* AuNa2KO2 (Imm2, orthorhombic): GGA-PBE (remark: doubtful: the gap is so narrow that the bands may be inverted) hole effective mass (harmonic mean over directions) 1.306 m_0
* ordered Mg0.125Zn0.875Se (Pm, monoclinic): GGA-PBE hole effective mass (harmonic mean over directions) 0.290 m_0
* Ti2ScKO6 (I-42m, tetragonal): PW91 hole effective mass (harmonic mean over directions) 1.122 m_0
* gadolinium vanadate (GdVO4) (I4_1/amd, tetragonal), biaxially strained by -2% in the (110) plane: LAK (remark: doubtful) hole effective mass (harmonic mean over directions) 6.504 m_0
* GaInZn3O6 (R3m, rhombohedral), biaxially strained by +3.6% in the (0001) plane: DFT-LDA hole effective mass (harmonic mean over directions) 1.104 m_0, strain energy 23.41 meV per atom, mean in-plane stress σ∥ (positive = tensile) 8.550 GPa
* ordered Sn0.25Ge0.5Si0.25O2 (C2/m, monoclinic), uniaxial strain ε = -0.5% along [001]: PBE+D3(BJ) hole effective mass (harmonic mean over directions) 1.454 m_0
* MoIn2O6 (P4_2/mnm, tetragonal): GGA-PBE hole effective mass (harmonic mean over directions) 2.078 m_0, Voigt–Reuss–Hill shear modulus 66.53 GPa, Young's modulus (Voigt–Reuss–Hill average) 175.5 GPa, c11 199.2 GPa, c12 142.5 GPa
* BiMnS2Cl (C2/m, monoclinic): GGA-PBEsol (remark: doubtful: the gap is so narrow that the bands may be inverted) hole effective mass (harmonic mean over directions) 0.556 m_0
* ordered Ge0.1Si0.9 (I-4, tetragonal): GGA-PBE hole effective mass (harmonic mean over directions) 0.211 m_0
* luzonite Ga0.75Al0.25As (P-43m, cubic): RPBE+D4 hole effective mass (harmonic mean over directions) 0.149 m_0
* Al2GaN3 (P3m1, trigonal): mBJ hole effective mass (harmonic mean over directions) 0.840 m_0
* Rb2Se3 (Cmc2_1, orthorhombic): vdW-DF-C09 hole effective mass (harmonic mean over directions) 1.264 m_0